Computed values

r2SCAN on HSE06 geometries predicts that a Cr atom occupying a Ti lattice site (Cr_{Ti}) in rutile titanium dioxide [#136] (charge 0, spin 1, about C2 symmetry, nucleus: O with 2 Ti at 1.93 to 1.96 Å and 1 Cr at 1.94 Å, 1.94 Å from the atom with the most spin, mean of 2 alike) (remark: in a test radical the isotropic part was over 25% off the all-electron value) has an isotropic ¹⁷O hyperfine coupling a of 0.45 MHz and an axial ¹⁷O hyperfine coupling b (A∥ = a + 2b) of 1.41 MHz.
DFT-HSE06 gives the N–H complex (N_{O}–H_{i}) in hafnium oxide (HfO2) [#29] (charge -1, spin 1/2, on the O site with 3 Hf at a mean 2.10 Å, about C1 symmetry, nucleus: O with 1 H at 2.00 Å and 4 Hf at 2.12 to 2.24 Å, 2.21 Å from the atom with the most spin) (remark: this charge is never the stable one; the electron may be partly the host's own) an isotropic ¹⁷O hyperfine coupling a of -12.2 MHz, an axial ¹⁷O hyperfine coupling b (A∥ = a + 2b) of -5.79 MHz, a net spin on the atom (in its Voronoi cell) of 0.086 electrons, a net s spin on the atom (in its PAW sphere) of 0.001 electrons and a net p spin on the atom (in its PAW sphere) of 0.019 electrons.
r2SCAN on HSE06 geometries gives Y on Zr's site in ZrSiO4 [I41/amd] (charge 0, spin 1/2, about C1 symmetry, nucleus: O with 1 Si at 1.66 Å and 2 Zr at 2.13 to 2.83 Å, with the most spin) (remark: the defect's images may have set the spin's place; in a test radical the isotropic part was over 25% off the all-electron value) an isotropic ¹⁷O hyperfine coupling a of -74.8 MHz and an axial ¹⁷O hyperfine coupling b (A∥ = a + 2b) of -77.7 MHz.
DFT-HSE06 gives the Ga–Li complex (Ga_{Mg}–Li_{Mg}) in magnesium oxide (MgO) [#225] (charge -1, spin 1/2, about C2v symmetry, nucleus: O with 5 Mg at 2.02 to 2.10 Å, 2.34 Å from the atom with the most spin, mean of 2 alike) (remark: this charge is never the stable one) an isotropic ¹⁷O hyperfine coupling a of -125 MHz, an axial ¹⁷O hyperfine coupling b (A∥ = a + 2b) of -11.4 MHz, a quadrupole coupling eQVzz/h of ¹⁷O of -0.23 MHz, a field-gradient asymmetry η of 0.48, a net spin on the atom (in its Voronoi cell) of 0.083 electrons and a net s spin on the atom (in its PAW sphere) of 0.014 electrons.